Calculated properties

When Cd4HgS5 [R3m] (pair: Cd Hg) is calculated with a learned potential, the minimum MLIP antisite pair formation energy (cells relaxed with the MLIP, not with DFT) is 0.00 eV and the MLIP energy of the most stable alternative ordering relative to the crystal (smallest cells, or any cell if clearly below the crystal, relaxed with the MLIP but not DFT) is 0.0 meV/atom.

We ran a learned potential on GaZnPt2 [P4/mmm] (pair: Ga Zn) and found that its minimum MLIP antisite pair formation energy (cells relaxed with the MLIP, not with DFT) is 0.11 eV and its MLIP energy of the most stable alternative ordering relative to the crystal (smallest cells, or any cell if clearly below the crystal, relaxed with the MLIP but not DFT) is -4 meV/atom.

We ran a learned potential on GaMg6Ge2 [Immm] (pair: Ga Ge) and found that its minimum MLIP antisite pair formation energy (cells relaxed with the MLIP, not with DFT) is -0.04 eV and its MLIP energy of the most stable alternative ordering relative to the crystal (smallest cells, or any cell if clearly below the crystal, relaxed with the MLIP but not DFT) is -14 meV/atom.

We ran a learned potential on Be2GeSiP4 [I-4] (pair: Ge Si) and found that its minimum MLIP antisite pair formation energy (cells relaxed with the MLIP, not with DFT) is 0.01 eV and its MLIP energy of the most stable alternative ordering relative to the crystal (smallest cells, or any cell if clearly below the crystal, relaxed with the MLIP but not DFT) is 0.0 meV/atom.